At the DFT-r2SCAN level, CaMgGe [P$\bar{6}$2m, #189] (under uniaxial strain of +2.4% in the [0001] direction, other dimensions fixed) shows an avg. NN distance r$_{NN}$ of 2.900 angstrom, a distance from magnesium to the closest atom in its first coordination shell of 2.777 angstrom and a longest Mg–neighbour distance in the first coordination sphere of 3.537 angstrom. According to DFT-r2SCAN, ordered Mg$_{0.25}$Cd$_{0.5}$Zn$_{0.25}$S [P$\bar{4}$2m, #111] has a V/N of 23.1 A^3/atom. At the DFT-HSE06 level, ScGe$_{2}$BiTe$_{5}$ [R3m, #160] shows a calculated minimum direct energy gap of 0.726 eV. According to DFT-r2SCAN, TaMnIr$_{2}$ [Pmmm, #47] (remark: not the ground state) has a magnetic moment per atom of 0.11 μB/atom. At the EAM (force field) level, PdNi2 [P-3m1] shows a lowest Γ-point phonon frequency excluding acoustic modes (imaginary reported as negative) of 84.00 cm⁻¹. According to DFT-r2SCAN, Mo$_{3}$Al$_{4}$ [I4/mmm, #139] has a mass per unit volume of 6.172 g/cc, an avg. NN distance r$_{NN}$ of 2.684 angstrom, a lattice constant a of 3.207 angstrom, a c of 20.70 angstrom and a first-shell ⟨d⟩ at the Mo site of 2.702 angstrom. At the MACE-MPA-0 (machine-learned potential) level, In5GaSb6 [C222] (+2% biaxial strain in the (010) plane) shows a V/N of 35.5 A^3/atom. At the CHGNet 0.3.0 (machine-learned potential) level, BaMnFeP$_{2}$O$_{8}$ [R3, #146] (remark: not the ground state) shows an elastic stiffness constant C$_{44}$ of 18.60 GPa, a Poisson's ratio (Voigt–Reuss–Hill average) of 0.304, a polycrystalline P-wave velocity of 4.101 km/s, a polycrystalline transverse sound velocity of 2.178 km/s and a θ$_{D}$^el of 307.1 K. According to DFT-r2SCAN, W$_{3}$TaB$_{4}$ [Amm2, #38] ((100) in-plane biaxial strain of +2%) has a lattice constant a of 6.122 angstrom, a cell length b of 3.259 angstrom, a c of 8.697 angstrom, a mass per unit volume of 14.85 g/cc, an avg. NN distance r$_{NN}$ of 2.096 angstrom and a distance from tungsten to the closest atom in its first coordination shell of 2.336 angstrom. At the AM05 level, CdAuSn [F$\bar{4}$3m, #216] shows a formation energy per atom of -0.19 eV per atom. At the DFT (LDA) level, Ni$_{2}$AgCuIn$_{2}$ [P$\bar{6}$m2, #187] shows a V/N of 14.6 A^3/atom. At the PET-OMAD-S (machine-learned potential) level, Ag2MgSiS4 [Pmn21] shows a bulk modulus of 61 GPa.